Formula, Symmetry, System, Theory, Remark, Result
the reaction Ti(CH3CH(CH3)O)N* → Ti(CH3CH(CH3)O)* + N* on N/Ti-terminated TiN(100), -, -, optB88-vdW//rev-vdW-DF2, the same calculation in rev-vdW-DF2 missed its lab check, activation barrier from the adsorbed reactant 3.38 eV
ZnF_ads + H_ads → Zn_ads + HF_ads on the (110) surface of molybdenum, -, -, harmonic transition-state theory on optB88-vdW//rev-vdW-DF2, "the same calculation in rev-vdW-DF2 missed its lab check on barriers; probably too high; only an estimate, as no saddle converged", "log10 of the forward rate constant in s⁻¹ (200 °C, per site at unit coverages) -3.1; log10 of the forward rate constant in s⁻¹ (300 °C, per site at unit coverages) 0.2; log10 of the forward rate constant in s⁻¹ (400 °C, per site at unit coverages) 2.5; log10 of the backward rate constant in s⁻¹ (300 °C, per site at unit coverages) 12.0"
pristine α-quartz SiO2(0001) reconstructed to close the surface with siloxane bridges, -, "reaction MeOH → OMe* + H* (dissociative adsorption), A_cell = 1.44 nm²", r²SCAN+rVV10, -, zero-point correction to the adsorption energy before reaction 0.03 eV
formation of Al(CH3CH(CH2)CH3)2* and Me-amd* from Al(CH3CH(CH2)CH3)2(Me-amd)* on an Al3Sc(111) slab terminated by aluminum and scandium, -, "Me-amd: N,N'-dimethylacetamidinate", harmonic transition-state theory on RPBE//rev-vdW-DF2, -, "log10 of the backward rate constant in s⁻¹ (300 °C, per site at unit coverages) 6.8; log10 of the reaction probability per collision from the gas (300 °C) -16.7"
reaction Ru(cymene)* → Ru* + cymene* on Ru(10-15), -, cymene: p-cymene, optB88-vdW//rev-vdW-DF2, the same calculation in rev-vdW-DF2 missed its lab check; DFT didn't follow the whole path; an earlier saddle may be higher, activation barrier from the adsorbed reactant 1.17 eV
O loss from MoO2* to give MoO* and O* on the Si-terminated (112) facet of tetragonal-phase MoSi2 already covered by 12.1 O adatoms per nm², -, slab cell with a surface area of 1.24 nm², harmonic transition-state theory on r²SCAN+rVV10//rev-vdW-DF2, "the same calculation in rev-vdW-DF2 missed its lab check on clean surfaces' barriers; the surface itself rearranges; the layer rearranges into a higher form than its reference, and a lower one may exist; an adsorbed atom has sunk below the surface; the layer has a lower arrangement that the search missed; may include a further rebuilding of the surface; the products may have a lower form, or attract", "log10 of the backward rate constant in s⁻¹ (300 °C, per site at unit coverages) 3.4"
interstitial O near the interface of amorphous Al2O3 on amorphous InGa3Zn2O8, -, "1.2 Å into the amorphous Al2O3 from interface 2, bonded to 1 Ga + 1 O + 1 Zn at charge +2, bonded to 2 Al + 1 Zn at charge -2", hybrid DFT (HSE06), one site in one model; the glass itself may hold the carrier; its depth differs with its charge; this method missed its lab check; includes rebonding, mass-weighted displacement ΔQ between the charge states (+2/+1) 7.5 amu^½ Å
"amorphous mixed oxide of indium, gallium and zinc in the atomic proportions 3:1:1", -, "O atom (bonded to 3 In and 1 Ga; 3.86 Å from the defect) at interstitial H (charge +1; as a hydroxyl; nearest metals In at 2.6 Å, Zn at 2.7 Å, In at 2.7 Å, Ga at 2.7 Å and In at 2.8 Å)", DFT (r2SCAN), such values missed their lab check; a learned potential made the glass, quadrupole coupling C_Q of ¹⁷O 3.15 MHz; field-gradient asymmetry η 0.50
rutile O2Ti, No. 136, "lithium-for-titanium substitution, μi = μi(pure element) for every species", hybrid DFT (HSE06), a hybrid suits this metal reservoir poorly; not checked against measurements, formation energy with Fermi level in mid gap 6.23 eV; most stable charge with Fermi level in mid gap -3 e; formation energy with Fermi level at valence band top (charge -3) 11.34 eV
gas-phase ion-pair formation e⁻ + PtMe2 → PtMe⁻ + CH3⁺ + e⁻, -, -, ωB97M-V//ωB97X-D3(BJ), not checked against measurements, thermochemical threshold energy at 0 K 11.06 eV
"SiCl(CH3)3 + SiH4 → CH3Si(CH3)2SiH3 + HCl (silylation, gas phase)", -, -, PW6B95-D3(BJ)//ωB97X-D3(BJ), not checked against measurements, "activation enthalpy at 298 K (from separated reactants, singlet path) 237.5 kJ/mol"
amorphous InGaZnO4 with a surface OH density of 6.9 nm⁻², -, "reacted B2H6 (split into B2H5 (on O) and H (on Ga)), areal coverage of 0.86 per square nanometer", r²SCAN on r²SCAN+rVV10 geometries, "one small patch, and a learned potential made the glass; the surface is metastable, as it has a lower form; other products may be lower", shift of the vacuum level by the adsorbate (relative to the adsorbate-free surface) 0.08 eV
CHCH2OH_ads on cobalt (0001), -, -, rev-vdW-DF2, -, net Bader charge on the adsorbate -0.46 e; work function change on adsorption (one adsorbate per 0.85 nm²) -0.81 eV; highest harmonic wavenumber of the adsorbate 3554 cm-1
Hf(OMe)4 adsorbed on bare RuO2(110), -, "molecular adsorbate, areal density 0.85 nm⁻²", r²SCAN+rVV10, the slab's magnetism is unchecked; the slab's magnetism is probably much exaggerated, deformation energy of the surface 0.77 eV; deformation energy of the adsorbate 3.29 eV; interaction energy of the deformed adsorbate and surface -8.18 eV; nonlocal dispersion term of the adsorption energy -0.96 eV
a Ge dangling bond (backed by two Ge and one O) near the interface of SiO2 on Ge(001), -, "0.6 Å into the Ge from interface 1, total charge 0, reaction: Ge• + H2 → Ge-H + H", r²SCAN + transition-state theory with a kT/h prefactor, "one path at one site in one model; the released atom ends up bonded, not free; not checked against measurements", log10 of the zero-point-corrected forward rate per second (at 125 °C) 3.8; log10 of the zero-point-corrected forward rate per second (at 400 °C) 7.7
SiO2 on Si(111), -, "O atom (bonded to 2 Si at 1.60 to 1.65 Å with an angle of 151°; 3.9 Å from the defect's centre; 0.9 Å into the amorphous SiO2 from the interface) at a Si dangling bond (backed by three Si, a centre of the Pb family) (charge 0; spin moment 1 μB; 0.8 Å into the Si from the interface) in a stack", r²SCAN ΔSCF on HSE06 geometries, atoms' shifts narrowly missed their lab check; one small model of the interface; the mean of any spin-split line, core-level O 1s binding-energy shift (relative to the mean line inside the amorphous SiO2 without the defect) -0.92 eV
interstitial oxygen in amorphous indium gallium zinc oxide (In:Ga:Zn = 1:3:6), -, "site geometry at q = 0: peroxide, O(1)–Ga 1.92 Å, O(1)–Zn 2.23 Å, O(2)–Ga 1.92, 1.94 Å", hybrid DFT (HSE06), "a learned potential made the glass; not checked against measurements, and a related check on crystals missed; the RPA puts such levels lower in energy; one site in one model", transition level below conduction band (0/-2) 1.25 eV
gaseous OsOCl2, -, name: dichlorooxoosmium, ωB97X-D3(BJ), -, zero-point energy 0.154 eV
"amorphous mixed oxide of indium, gallium and zinc in the atomic proportions 1:1:4", -, "Zn atom (bonded to 4 O; 2.64 Å from the defect) at an O vacancy holding two H (charge +2; as one H on metal and a hydroxyl; the missing O was bonded to 4 Zn; nearest metals Zn at 2.0 Å, Zn at 2.3 Å, Zn at 2.3 Å, Zn at 2.3 Å and Zn at 3.5 Å)", DFT (r2SCAN), such values missed their lab check; a learned potential made the glass, quadrupole coupling C_Q of ⁶⁷Zn 24.9 MHz; field-gradient asymmetry η 0.23
Te(tBu)2 adsorbed on bare Cu(111), -, "molecular adsorbate, areal density 0.67 nm⁻²", rev-vdW-DF2, the same calculation in r2SCAN+rVV10 missed its lab check, adsorption energy (negative if bound) -1.34 eV
reaction CHBr(g) + e⁻ → CBr⁺(g) + H⁻(g) + e⁻, -, -, ωB97M-V//ωB97X-D3(BJ), not checked against measurements; a ground state's spin is unsure, thermochemical threshold energy at 0 K 11.37 eV
extra lithium atom in a borosilicate glass with four B to 15 Si atoms, -, "net charge 0, mean of per-cell minimum-energy sites", DD-PBE0 on r²SCAN geometries, not checked against measurements; the glass is a bond-switching model; charge or spin leaves the guest in some cells, solution energy (against a free Li atom) -0.72 eV
"cyclo[CH2CH2CH2CHCHCH]/C54-TiSi2(111), Si-terminated", -, -, r²SCAN+rVV10//rev-vdW-DF2, the same calculation in rev-vdW-DF2 missed its lab check, formation energy (against CH4(g) and H2(g)) 5.76 eV
F at the coincidence boundary between Mo (110) and Ru (0001), -, "interstitial solute at its most stable position, 1.05 nm² of interface per solute, lattices rotated 24.7° and matched at 15:16 surface cells, imposed ruthenium strains 3% and 0.9%", DFT (r2SCAN), "not checked against measurements; an idealized interface, with no sites tried inside the Ru", segregation energy from a substitutional site in bulk Mo (negative if bound) -0.82 eV
bixbyite In2O3, -, "sulfur-for-oxygen substitution, charge +3, spin 1/2, about C1 symmetry, nucleus: In with 5 O at 2.07 to 2.25 Å and 1 S at 2.63 Å, 2.63 Å from the atom with the most spin", hybrid DFT (HSE06), this charge is never the stable one; the isotropic part lacks core polarization, isotropic ¹¹⁵In hyperfine coupling a -93.9 MHz; axial ¹¹⁵In hyperfine coupling b (A∥ = a + 2b) 2.92 MHz
CH2CN + F channel of gas-phase CH2FCN dissociation, -, parent molecule: fluoroacetonitrile, r²SCAN-D4//ωB97X-D3(BJ), not checked against measurements, bond dissociation energy at 0 K 3.94 eV
isolated system of one neutral chlorine atom and one neutral nickel atom, -, "lowest electronic state located, positive if the negative end points away from Ni", scalar-relativistic r²SCAN, -, dipole moment (1.8 Å apart) 3.33 D
amorphous Al2O3 with 7.2 F per nm², -, "reaction MoF6 → MoF5* + F*, 1.11 nm² cell, gas at 10 Pa", transition-state theory on rev-vdW-DF2//r²SCAN+rVV10, "this method missed its lab check on sticking probabilities; a lower, reacted state exists; includes a rearrangement of the surface; one patch of a glass that a learned potential made; the slab has a lower form", "log10 of the forward rate per site in s⁻¹, ignoring the reverse reaction (250 °C) 4.2"
amorphous SiBCN with 8% H (modelled as Si28B24N54C8H10), -, "one Ar atom, at one cell's lowest site, centred 2.98 Å from the nearest atom of the undisturbed glass, closest contact Ar to H 2.99 Å", r²SCAN+rVV10, not checked against measurements; the glass is a bond-switching model, "solution energy (from the free gas, negative if bound) -0.31 eV; zero-point correction to the solution energy 0.01 eV"
gaseous CoH, -, name: cobalt monohydride, PBE0-D3(BJ)//ωB97X-D3(BJ), not checked against measurements; a ground state's spin is unsure, adiabatic electron affinity 0.64 eV; anion vertical detachment energy 0.71 eV
Ruddlesden–Popper (RP) compound Ba2ZrO4, -, "film with -2% biaxial strain in the (001) plane, I4/mmm symmetry, ideal Ruddlesden-Popper frame with a ≤ b, single-domain state at constant strain and 0 K", r²SCAN+rVV10 with PBEsol's Born charges and ε∞, not checked against measurements, mean static permittivity 27.5; static permittivity normal to the film 22.5; static permittivity along a 30.0; static permittivity along b 30.0; static permittivity along c 22.5
layer-ordered wurtzite AlN with dopants filling adjoining basal planes in succession (Mg on 12.5% and Zr on 12.5% of all cation sites), -, "relaxed lattice, Al36Mg6Zr6N48 simulation cell", DFT (r2SCAN), not checked against measurements, lattice constant a 3.184 Å; lattice constant c 5.145 Å